Computed values

With r2SCAN+rVV10, we obtain for Sn2HfMg2Se8 (space group P21, monoclinic) a formation energy per atom of -0.97 eV per atom. With r²SCAN, we obtain for a neutral Pt vacancy in Pt2In3 (space group P3m1) (Pt-rich) a formation energy E_f of 0.17 eV. Calculations on a Rh2YLa(111) slab (space group Amm2, orthorhombic) with r²SCAN yield a surface energy of 1.06 J/m^2. With r²SCAN, we obtain for CsBe2ScAl6V2O18 (space group R-3m) a Wulff-shape surface energy Σγ_hkl A_hkl/ΣA_hkl of 0.45 J/m^2, a fractional area of the dominant set of symmetry-equivalent faces on the Wulff polyhedron of 75 %, a flatness of the equilibrium crystal shape of 5.45, an elongation of the equilibrium morphology of 1 and a formation energy ΔEf for a 5 nm crystallite of -3.011 eV per atom. Calculations on Ac3GeTe2 (space group I4/mmm, tetragonal) with r2SCAN+rVV10 yield a density of 7.63 g/cm³, a decomposition energy ΔEd (compound minus competing phases) of 54 meV atom⁻¹, an atomisation energy per atom of 4.99 eV per atom and a density of states at the Fermi level of 0.44 per eV per atom. With r²SCAN, we obtain for AlFe (space group P4/mmm, tetragonal) a root-mean-square band velocity at EF of 4.66 10⁵ m/s, a plasma frequency along the a axis of 4.58 eV, a plasma frequency for light polarized along b of 4.58 eV and a plasma frequency along the c axis of 4.96 eV. Calculations on an OsRe3ZrY(02-21) slab (space group R3m, rhombohedral) with r²SCAN yield a surface energy of 2.59 J/m^2. Calculations on a full-Heusler AlFeCo2(110) slab with r²SCAN yield a surface energy of 2.53 J/m^2. Calculations on a delta-HfN(100) slab (slab: large) with r²SCAN yield an Ead of H using r²SCAN of -0.70 eV. With r²SCAN, we obtain for W7TiAs2 (space group Pmma, orthorhombic) a volume of 16.1 A^3/atom. Calculations on Cd3Y4F18 (space group I-43m, cubic) with r²SCAN yield a formation energy per atom of -3.71 eV per atom. Calculations on InOCl (space group Pmmn, orthorhombic) with HSE06 yield a calculated minimum direct energy gap of 4.29 eV and a calculated fundamental gap including spin–orbit effects of 4.00 eV.